[r2SCAN+rVV10] freestanding (011)-oriented HfO2 thin film 8 cation layers thick, cut from the ferroelectric orthorhombic Pca2_1 phase, ε_biaxial = -3%, bare slab, polar axis ∥ [001] (remark: not checked against measurements; it may have no barrier to the lower form; only metastable): average metal–oxygen bond distance for O bonded to 2 cations at the negatively poled surface = 1.99 Å, mean Bader charge on O atoms coordinated to 2 cations on the negatively poled surface = -1.24 e, average metal–oxygen bond distance for O bonded to 3 cations at the negatively poled surface = 2.08 Å, mean Bader charge on O atoms coordinated to 3 cations on the negatively poled surface = -1.30 e
[r2SCAN+rVV10] InP(110) (clean surface), surface P atom (bonded to 3 In, and to Hf of the adsorbate; 0.3 Å below the adsorbate-free surface's top heavy atom) beside the adsorbed product of the step HfCl4 → HfCl3* + Cl*, surface coverage 0.68 nm⁻² (remark: the product may have lower forms): distance from P to its nearest bonded In neighbour = 2.57 Å, largest bonded P–In distance = 2.68 Å, phosphorus–hafnium bond distance to the adsorbate = 2.48 Å
[r2SCAN ΔSCF] w-AlN, substitutional Ca impurity at the Al site (Ca_Al), charge -1, atom: N with 3 Al at 1.82 to 1.83 Å and 1 Ca at 2.19 Å, 2.2 Å from the defect (remark: such values missed their lab check): N 1s core-level shift relative to the perfect crystal = -1.50 eV, initial-state contribution to the N 1s core-level shift relative to the perfect crystal = -1.46 eV, final-state relaxation contribution to the N 1s BE shift from the perfect-lattice value = -0.04 eV
[harmonic transition-state theory on RPBE//rev-vdW-DF2] reaction HI* → H* + I* on Sc/Si-terminated ScSi(010) (axes c < a < b) (remark: the program warned about an electronic state; the saddle is mainly another motion than the bond's breaking): log10(k_rev/s⁻¹) at 300 °C, per site at unit coverages = -9.5
[r2SCAN meta-GGA] amorphous InGaZnO4 (cooled at 270 K/ps), O atom (bonded to 2 In and 1 Ga; 3.20 Å from the defect) at an O vacancy holding one H (charge +1; as H on metal; the missing O was bonded to 2 In, 1 Ga and 1 Zn; nearest metals In at 2.0 Å, Zn at 2.2 Å, In at 2.8 Å, Ga at 3.3 Å and Ga at 3.5 Å) (remark: such values missed their lab check; a learned potential made the glass; includes a lasting rearrangement of the glass): oxygen-17 quadrupolar coupling C_Q = 5.68 MHz, electric-field-gradient (EFG) asymmetry η = 0.21
[rev-vdW-DF2] chemisorbed O atom on acac-modified Ir(111) (ligand density 1.9 nm⁻²), 1.61 nm² cell, acac: acetylacetonate (remark: this method missed its lab check on clean surfaces): energy of formation from H2O(g) and H2(g) = 0.43 eV
[r2SCAN meta-GGA] Ta in Im-3m, Ag diffusion by exchange with a vacancy, replacing tantalum, with a tantalum-site vacancy as its partner: Bader charge on Ag at the saddle point = -0.79 e, magnetic moment of Ag at the transition state = 0.0 Bohr magnetons, relaxation volume at the saddle point = -7.4 Å^3, closest Ag-Ta contact in the saddle-point configuration = 2.82 Å
[binary-encounter-Bethe (BEB) theory on Hartree-Fock orbitals with an ωB97M-V threshold] gaseous Sn(NEtMe), name: (ethylmethylamido)tin (remark: not checked against measurements): peak electron-impact total ionization cross section (TICS) = 15.1 Å², electron impact energy at maximum σ_ion = 64 eV
[unimolecular rate theory on CCSD(T)//PBE0-D3(BJ)] gaseous SiHBr3, partial pressure 10 Pa in 100 Pa of N2 (remark: the same calculation in ωB97M-V missed its lab check on main-group rates): log₁₀ of the overall single-step unimolecular decomposition rate (s⁻¹) at 100 °C = -22.4, log₁₀ of the overall single-step unimolecular decomposition rate (s⁻¹) at 200 °C = -14.8, log₁₀ of the overall single-step unimolecular decomposition rate (s⁻¹) at 300 °C = -9.8, log₁₀ of the overall single-step unimolecular decomposition rate (s⁻¹) at 400 °C = -6.4, T_dec (total one-step unimolecular decomposition rate = 0.01 s⁻¹) = 610 °C
[DFT (PBEsol)] wurtzite-structure AlN containing 4.17 at.% indium and 4.17 at.% gadolinium relative to total cations, zero stress, one Al44In2Gd2N48 special quasirandom structure (SQS), single-domain (remark: not checked against measurements): 33 component of the piezoelectric stress tensor e = 1.59 C/m2, 31 component of the piezoelectric stress tensor e = -0.64 C/m2, 15 component of the piezoelectric stress tensor e = -0.37 C/m2, e31,f = -1.17 C/m2
[r2SCAN meta-GGA] HfO2:Si (Pca2₁, Si on 6.25% of cation sites), polar-phase (001) in-plane lattice, ε_∥ = -3%, this phase in its lowest-energy epitaxial orientation, single quasirandom Hf30Si2O64 supercell (remark: not checked against measurements): energy relative to the polar orthorhombic Pca2_1 film = -8.2 meV per formula unit
[transition-state theory on ωB97M-V//r2SCAN+rVV10 (no better than guessing on published processes)] amorphous Si3N4 with 4.3 NH2 and 4.3 NH per nm² versus amorphous SiO2 with 4.1 OH per nm², initial uptake of HfCl4 after the inhibitor bis(dimethylamino)dimethylsilane (100 Pa; a layer with a one-molecule gap in each cell wherever it stays), precursor at 10 Pa (remark: r2SCAN+rVV10 missed its lab check on sticking probabilities; first steps on ideal surfaces, not a film's selectivity; one patch of a glass that a learned potential made; the slab has a lower form; this approach missed its lab check on selectivity; uptake on Si3N4 may be too high; uptake on SiO2 may be too high): base-10 logarithm of the uptake rate on Si3N4 normalized to that on SiO2 at 150 °C = 0.0, base-10 logarithm of the uptake rate on Si3N4 normalized to that on SiO2 at 250 °C = 0.0, base-10 logarithm of the uptake rate on Si3N4 normalized to that on SiO2 at 350 °C = 0.1
[rev-vdW-DF2] PtSi(102) surface in Pnma, outer planes as cut: Pt/Si/Pt/Si at depths of 0.0/0.6/0.7/1.0 Å, axes: 5.7 × 3.6 × 6.0 Å (remark: not checked against measurements): E_surf = 1.7 J m⁻²
[scalar-relativistic Hartree-Fock] isolated neutral Sc–Tc atom pair, pair energy minus the sum of the isolated-atom energies, lowest state found (remark: not checked against measurements): interaction potential at an internuclear distance of 0.6 Å = 897.9 eV, interaction potential at an internuclear distance of 0.7 Å = 531.5 eV, interaction potential at an internuclear distance of 0.8 Å = 308.9 eV, interaction potential at an internuclear distance of 0.9 Å = 183.5 eV, interaction potential at an internuclear distance of 1 Å = 112.2 eV, interaction potential at an internuclear distance of 1.1 Å = 70.23 eV
[ωB97M-V/C-PCM//B3LYP-D4] NH2O⁻ attack on a Si(OSiH3)2(OH)-OSiH3 cluster representing SiO2 with Si–O bond rupture in aqueous medium, 1 M etchant, 3 more waters treated explicitly, associative channel (remark: this method missed its lab check): free energy of the pre-reaction complex with respect to the isolated reactants at 25 °C = -32.0 kJ/mol, Gibbs activation energy ΔG‡ of TS1 measured from the separate reactants (2 H transfers with formation of the Si-O bond, 25 °C) = 27.5 kJ/mol, Gibbs energy change from the separated reactants to the first intermediate (adduct) at 25 °C = -21.0 kJ/mol, ΔG of TS2 vs. separated reactants (Si–O formation, 25 °C) = 38.7 kJ/mol, G_rel of intermediate 2 (adduct, 25 °C, reference: reactants at infinite separation) = 21.0 kJ/mol, ΔG(TS3, Si–O cleavage + H transfer) vs. separated reactants at 25 °C = 26.8 kJ/mol
[HSE06 hybrid DFT] germanium-doped wurtzite AlN (6.25% of the cation sites) with 2.08% compensating cation vacancies, zero pressure, one Al44Ge3N48 SQS (remark: this method missed its lab check): computed band gap E_g (counting any defect levels) = 4.0 eV